G0W0@ωB97X-D3(BJ)//ωB97X-D3(BJ) run on gaseous c-C4H7F, name: fluorocyclobutane finished: BE of occupied level 1 (levels counted from the highest, degeneracies grouped) = 11.6 eV, BE of occupied level 2 (levels counted from the highest, degeneracies grouped) = 12.4 eV, BE of occupied level 3 (levels counted from the highest, degeneracies grouped) = 12.7 eV, BE of occupied level 4 (levels counted from the highest, degeneracies grouped) = 14.2 eV, BE of occupied level 5 (levels counted from the highest, degeneracies grouped) = 14.2 eV, BE of occupied level 6 (levels counted from the highest, degeneracies grouped) = 15.6 eV
r2SCAN+rVV10 run on clean Rh(111) surface after uptake of 12.1 F atoms/nm², 0.75 nm² slab cell (remark: a rebuilt layer, which a real surface needn't reach; from a provisional projection; r2SCAN+rVV10's magnetism here may be an artefact) finished: mean F-Rh ICOHP for added F bonded to 2 Rh = -2.22 eV, avg. F-Rh bond order from ICOBI, added F on 2 Rh = 0.27
RPBE ΔSCF on r2SCAN+rVV10 geometries run on clean Al(111) surface, F atom (in F4Mo; bonded to Mo, and to Al of the surface; one of 3 alike) of reacted MoF6 (split into F4Mo (on Al) and 2 × F (on Al)), adsorbate coverage of 0.91 per nm² (remark: its lab check passed, but had no case like this; other products may be lower) finished: BE(F 1s) relative to the Fermi edge with single-line experimental calibration = 685.03 eV
r2SCAN on HSE06 geometries run on wurtzite GaN (P6₃mc), V_Ga–Mn_Ga complex, charge +2, spin 5/2, about Cs symmetry, nucleus: N with 3 Ga at 1.93 Å, 3.89 Å from the atom with the most spin, mean of 2 alike (remark: a state with opposed spins is lower; the ground state is unsure; in a test radical the isotropic part was over 25% off the all-electron value) finished: ¹⁴N isotropic hyperfine coupling constant = 12.1 MHz, nitrogen-14 anisotropic hyperfine parameter (A∥ − a)/2 = 7.73 MHz
LAK with a full core hole on r2SCAN geometries run on amorphous In-Ga-Zn oxide (In:Ga:Zn = 1:1:2), O atom (of a hydroxyl; neighbours Ga at 1.93 Å (which has 4 O), Zn at 2.06 Å (4 O), In at 2.31 Å (6 O); H at 0.982 Å; 0.98 Å from the defect) at interstitial H (charge +1; as a hydroxyl; nearest metals Ga at 2.4 Å, Zn at 2.5 Å, Ga at 2.7 Å, Zn at 2.8 Å and In at 2.9 Å), 1 eV broadening, energy scale calibrated to ZnO's measured peak (remark: such values missed their lab check; a learned potential made the glass) finished: photon energy at which the O K-edge absorption cross section first reaches 0.25 Mb = 534.25 eV, O K-edge XAS intensity-weighted average energy (IWAE, 528–548 eV) = 539.49 eV, energy position of peak 1 of 2 in the O K-edge X-ray absorption near-edge structure = 536.5 eV, absorption peak position E_peak at the O K edge (peak 2 of 2) = 539.2 eV
r2SCAN on HSE06 geometries run on alpha-Al₂O₃ (R-3c), La_Al–Hf_Al complex, charge 0, spin 1/2, about C3 symmetry, nucleus: Al with 6 O at 1.84 to 2.01 Å, 3.57 Å from the atom with the most spin, mean of 3 alike finished: quadrupole coupling constant CQ(²⁷Al) = -3.77 MHz, atomic spin population (Voronoi partitioning) = 0.001 electrons
r2SCAN+rVV10 run on polar o-Hf₀.₅Zr₀.₅O₂ co-doped on the cation sublattice with Al (6.25%) and Ta (6.25%), (001)-oriented film at 0% biaxial strain, single Hf₁₄Zr₁₄Al₂Ta₂O₆₄ special quasirandom structure, lowest unconstrained polarization-switching path found for 32 formula units finished: VTS per cation = 33.30 Å³, calculated band-gap energy (at the transition state) = 4.4 eV
r2SCAN with a full core hole run on indium gallium oxide (amorphous, 1 In per 2 Ga), O atom (neighbours Ga at 1.86 Å (which has 4 O), Ga at 1.87 Å (4 O), In at 2.29 Å (5 O)), sample 5, generated by quenching, no defect introduced, smeared by 1 eV, energy axis anchored to the peak position measured for ZnO (remark: not checked against measurements; a learned potential made the glass) finished: O K-edge absorption cross section at the 1st of 3 peaks = 1.23 Mb, cross section at the 2nd of 3 maxima in the O K-edge NEXAFS = 0.73 Mb, O K-edge absorption cross section at the 3rd of 3 peaks = 0.74 Mb